DFT results

With r2SCAN, we obtain for substitutional Ag on the Mg site in MgSc2Au (space group P4/mmm) (25% Ag-doped) a near-Fermi-level density of states (DOS, window half-width ≈ 0.4 eV) of 0.631 states/eV per atom.